At the PBEsol on r2SCAN geometries level, Nb_i in amorphous Si3N4 (Fermi level at mid-gap) (remark: not checked against measurements; a learned potential made the glass; the guest binds to a flaw of the glass in some cells; this method may prefer other sites) shows an equilibrium charge state of 1 e.

According to RPBE//r2SCAN+rVV10, the reaction Zr(CH3COO)3* + F* → Zr vacancy + ZrF(CH3COO)3(g) at a top Zr atom (originally bonded to 6 F; already out on the surface, 6.4 Å from its lattice site) on fluorinated monoclinic ZrO2(-111), with 18.0 F per nm² (in a rebuilt form of the surface, 1.33 nm² cell) (remark: not checked against measurements; includes a rearrangement of the surface; the surface has many rebuilt forms, and lower ones may exist; the surface is metastable, as it has a lower form) has an energy cost of releasing the etch product from the surface into the gas phase of 0.55 eV.

At the r2SCAN+rVV10 on r2SCAN geometries level, one impact of a neutral 5 eV H atom on Si(100)-(2×1):Cl with one Cl per dimer Si atom (incident along the normal, aimed at a point 0.1 Å from the highest Si atom, on a line that passes 0.75 Å from Cl 1.9 Å above the top and 0.10 Å from Si at the top, slab at 0 K, at the moment of the greatest force on the projectile) (remark: not checked against measurements; one trajectory, not a mean) shows a P.E. w.r.t. the resting slab and a non-interacting projectile of 3.91 eV.

According to r2SCAN+rVV10, cleavage along the (0001) plane of Mo1 Se2 (P63/mmc) (2H polytype, cut between atomic planes 3.24 Å apart, with Se outermost on both sides) has a rigid-body separation energy E_sep at a crack opening of 1.05 Å of 0.146 J/m², a rigid-body separation energy E_sep at a crack opening of 1.4 Å of 0.194 J/m², a rigid-body separation energy E_sep at a crack opening of 1.9 Å of 0.245 J/m², a rigid-body separation energy E_sep at a crack opening of 2.6 Å of 0.291 J/m², a rigid-body separation energy E_sep at a crack opening of 3.6 Å of 0.326 J/m² and a decohesion energy for complete rigid separation of 0.373 J/m².

According to PBEsol on HSE06 geometries, Mg on In's site next to interstitial F in bixbyite In2O3 (Ia-3) (charge -1, spin 1/2, on the In site with 6 O at a mean 2.18 Å, about C1 symmetry, nucleus: In with 6 O at 2.12 to 2.25 Å, 3.52 Å from the atom with the most spin) (remark: a lower, rearranged state exists; the isotropic part lacks core polarization) has an A_iso(¹¹⁵In) of -25.4 MHz and an anisotropic ¹¹⁵In hyperfine interaction constant b (A∥ = a + 2b) of 0.66 MHz.

At the HSE06 ΔSCF level, an O atom (bonded to 1 H at 0.97 Å, 1 Zn at 2.15 Å and 2 In at 2.30 to 2.40 Å; bonded to the added H; 6.9 Å into the amorphous InGaZnO4 from the other interface) at an O vacancy with added 2 H (charge +2; 6.8 Å into the amorphous InGaZnO4 from the interface) in a stack of amorphous Al2O3 film on amorphous InGaZnO4 (remark: atoms' shifts narrowly missed their lab check; one small model of the interface; includes a wider rearrangement of the stack; atoms move off their sites) shows an O 1s core-level shift with respect to the mean binding energy in the interior of a-InGaZnO4 without the defect of 2.00 eV.

At the PBEsol level, a kink in the step along [-111] on the (211) surface of W (Im-3m) (unreconstructed, from the vicinal (15 7 10) surface with kinks 8.2 Å apart and terraces 11.7 Å wide, mean over the W atoms with 10 neighbours within 3.28 Å) shows an outward relaxation perpendicular to the vicinal surface relative to the bulk-terminated position of -0.10 Å, an average change from bulk in the lengths of bonds to neighboring atoms of -1.9 % and a centre of the occupied d band (εd − EF) of -2.50 eV.

At the optB88-vdW//rev-vdW-DF2 level, RhH(CO)4* → Rh(CO)4* + H* on Rh(111) precovered with 6.0 NH/nm² (1.01 nm² cell) (remark: the same calculation in rev-vdW-DF2 missed its lab check on clean surfaces' barriers; the layer rearranges into a higher form than its reference, and a lower one may exist; the top lies below the separated reactants or products) shows an Ea,app (from the gas-phase reactant) of -2.91 eV.

At the HSE06 level, antisite gallium on the arsenic sublattice paired with nitrogen on the arsenic site in zinc-blende GaAs (charge -1, spin 1/2, about C1 symmetry, nucleus: As with 4 Ga at 2.46 to 2.51 Å, 3.88 Å from the atom with the most spin) (remark: the isotropic part lacks core polarization; in a test radical the isotropic part was over 25% off the all-electron value) shows a ⁷⁵As principal hyperfine coupling constant of smallest magnitude of 25.6 MHz, a ⁷⁵As principal hyperfine coupling constant of intermediate magnitude of 28.1 MHz and a largest-magnitude principal value of the ⁷⁵As hyperfine tensor of 90.8 MHz.

According to PBEsol on r2SCAN geometries, the recoil ejection of Ga from the surface of bare In0.5Ga0.5As(110) (kick 50° from the outward normal at a random open azimuth to the Ga atom, which has 3 Ga-As bonds to the surface and lies 0.84 Å below the highest atom, 1.46 nm² cell at 0 K) (remark: not checked against measurements) has an unrelaxed removal energy of neutral Ga (all atoms fixed) of 6.08 eV.

According to PBEsol on HSE06 geometries, interstitial H (charge -1; 8.7 Å into the Si0.75Ge0.25 from the interface; nearest its centre are H at 0.0 Å, Si at 1.7 Å and Si at 2.4 Å) in a stack of SiO2 on Si0.75Ge0.25(001) biaxially strained to the Si lattice constant (remark: atoms' shifts narrowly missed their lab check; one small model of the interface; the alloy is an ordered stand-in) has an initial-state contribution to the defect-induced Si 2p binding-energy shift of an atom 2.8 Å from the defect's center of -0.27 eV, an initial-state contribution to the defect-induced Si 2p binding-energy shift of an atom 2.9 Å from the defect's center of -0.25 eV, an initial-state contribution to the defect-induced Si 2p binding-energy shift of an atom 3.0 Å from the defect's center of -0.25 eV, an initial-state contribution to the defect-induced Ge 2p binding-energy shift of an atom 4.3 Å from the defect's center of -0.59 eV, an initial-state contribution to the defect-induced Si 2p binding-energy shift of an atom 4.3 Å from the defect's center of -0.29 eV and a mean defect-induced chemical shift of the silicon 2p binding energy (initial state, 2 atoms at 4.4 Å from the defect centre) of -0.23 eV.

According to binary-encounter-Bethe (BEB) theory on G0W0 levels//ωB97X-D3(BJ), gaseous MgCp(NHtBu) (name: (tert-butylamido)(cyclopentadienyl)magnesium) (remark: not checked against measurements) has a total ionization cross section at an incident electron energy of 50 eV of 28.4 Å², a total ionization cross section at an incident electron energy of 70 eV of 29.6 Å², a total ionization cross section at an incident electron energy of 100 eV of 28.4 Å², a total ionization cross section at an incident electron energy of 200 eV of 22.2 Å², a total ionization cross section at an incident electron energy of 500 eV of 12.8 Å² and a total ionization cross section at an incident electron energy of 1000 eV of 7.72 Å².